Computed values

CsSc3Te4 (cesium scandium telluride) (P-3m1); DFT (r2SCAN); γ (most stable face and termination) 0.33 J/m²; work function of the most stable termination of the lowest-energy surface 1.77 eV
BaLa7As6SeS (Pmmm); r²SCAN+rVV10; γ (most stable face and termination) 0.44 J/m²; work function of the most stable termination of the lowest-energy surface 1.35 eV
AcHf2N3 (actinium hafnium nitride) (P-3m1); DFT (r2SCAN); γ (most stable face and termination) 1.26 J/m²; work function of the most stable termination of the lowest-energy surface 3.10 eV
SSc2Si2SrY2 (P4/mmm); DFT (r2SCAN); γ (most stable face and termination) 0.44 J/m²; work function of the most stable termination of the lowest-energy surface 1.80 eV
CLaRu2Si (Cmcm); DFT (r2SCAN); γ (most stable face and termination) 1.35 J/m²; work function of the most stable termination of the lowest-energy surface 2.31 eV
Y3NbN4 (Cmmm); DFT (r2SCAN); γ (most stable face and termination) 1.02 J/m²; work function of the most stable termination of the lowest-energy surface 1.78 eV
BaSc6Te8 (P2/m); DFT (PBEsol); γ (most stable face and termination) 0.40 J/m²
SeTeY2 (P6_3/mmc); r²SCAN+rVV10; γ (most stable face and termination) 0.83 J/m²
CaHf3N4 (R-3m); DFT (r2SCAN); γ (most stable face and termination) 1.42 J/m²; work function of the most stable termination of the lowest-energy surface 1.78 eV
K4Mo14N21 (P-6); DFT (r2SCAN); γ (most stable face and termination) 0.49 J/m²
ORbTe2Zr2 (P4/mmm); DFT (PBEsol); γ (most stable face and termination) 0.21 J/m²; work function of the most stable termination of the lowest-energy surface 1.21 eV
CaY2HfCON2 (P4/nmm); DFT (r2SCAN); γ (most stable face and termination) 0.71 J/m²; work function of the most stable termination of the lowest-energy surface 1.29 eV
Cs2Zr9Ru12Al5Sb2 (P-4m2); DFT (r2SCAN); γ (most stable face and termination) 0.04 J/m²; work function of the most stable termination of the lowest-energy surface 1.17 eV
intermetallic BaCu6Al5 (I-42d); DFT (r2SCAN); γ (most stable face and termination) 0.66 J/m²; work function of the most stable termination of the lowest-energy surface 2.74 eV
As6KTe2Th3Y4 (R-3m); DFT (r2SCAN); γ (most stable face and termination) 0.49 J/m²; work function of the most stable termination of the lowest-energy surface 0.79 eV
Sc2ZrN3 (scandium zirconium nitride) (P-3m1); DFT (r2SCAN); γ (most stable face and termination) 1.47 J/m²; work function of the most stable termination of the lowest-energy surface 2.15 eV
NOZr6 (R32); DFT (r2SCAN); γ (most stable face and termination) 1.64 J/m²; work function of the most stable termination of the lowest-energy surface 3.74 eV
BaAlSi (barium aluminum silicide) (P-6m2); DFT (r2SCAN); γ (most stable face and termination) 0.57 J/m²; work function of the most stable termination of the lowest-energy surface 2.85 eV
intermetallic Mg9Al (P-6m2), element: Al; DFT (r2SCAN); γ (most stable face and termination) 0.61 J/m²; work function of the most stable termination of the lowest-energy surface 3.82 eV; plan-view Al share of the lowest-surface-energy plane 0.00 %
Rb3Y18Sn4Se17 (C2/m); DFT (PBEsol); γ (most stable face and termination) 0.41 J/m²
intermetallic BaY2Pd3 (P4/mmm); DFT (r2SCAN); γ (most stable face and termination) 0.52 J/m²
CCaN6OY6Zr (P4/mmm); r²SCAN+rVV10; γ (most stable face and termination) 0.91 J/m²; work function of the most stable termination of the lowest-energy surface 1.42 eV
BaLaPtSi3 (Cmme); DFT (r2SCAN); γ (most stable face and termination) 0.76 J/m²
intermetallic CaRe8Ru47 (P-6m2); DFT (r2SCAN); γ (most stable face and termination) 1.09 J/m²; work function of the most stable termination of the lowest-energy surface 1.96 eV